AlTaC2 (P3m1), Ga substituting for Al, 1 in 9 | DFT (r2SCAN) | a-axis lattice constant 3.544 Å | cell length c 4.589 Å | ⟨d⟩ from the doped site to its 5 NNs 2.193 Å | relative change in volume per atom 0.817 %
Cs3BAs2 (C2/c) | hybrid DFT (HSE06) | a-axis lattice constant 10.14 Å | unit-cell edge length b 9.997 Å | cell length c 10.12 Å | ρ_calc 3.862 g/cc | average nearest-neighbor distance ⟨dNN⟩ 2.688 Å | conventional unit cell angle β 110.2 degrees [measured: Cs3BAs2 (monoclinic): density 3.929 g/cm³ (single crystal, X-ray density)]
rock-salt SnSe (Fm-3m), beryllium at the tin position (BeSn), 1/27 substitution | DFT (r2SCAN) (remark: doubtful: the cells may differ in a second way, such as a distortion that only some of them made, so their differences needn't come from the stated change) | a-axis lattice constant 6.046 Å | relative change in volume per atom 2.045 %
AgRbCsSb (P21/m), radium at the rubidium position (RaRb), 1/8 substitution | DFT (r2SCAN) | a-axis lattice constant 6.670 Å | unit-cell edge length b 6.639 Å | cell length c 7.578 Å | ⟨d⟩ from the doped site to its 15 NNs 4.175 Å | relative change in volume per atom 0.032 %